Calculated properties

- substitutional P on an In site near the Al₂O₃/InP(001) interface with In-terminated InP, 0.4 Å into the InP from interface 1, the upper cation-terminated (001) face of InP against Al₂O₃, site bonded to 3 O + 2 P: HISS (remark: one site in one model; includes a wider rearrangement of the stack; a charge may be bound only by the small cell; the same calculation in HSE06 missed its lab check) trap energy ET − EV for the +2/0 transition, with respect to the InP valence band 1.40 eV